Within sX-LDA, BeHgMg₂Se₄ (space group R3m) is found to have a calculated direct band gap of 1.437 eV.